{"compound": "Hf₃ZrO₈", "space_group": "Pmm2", "method": "PBEsol", "remark": "doubtful", "hole effective mass m_h* harmonically averaged over directions [m_e]": 1.259}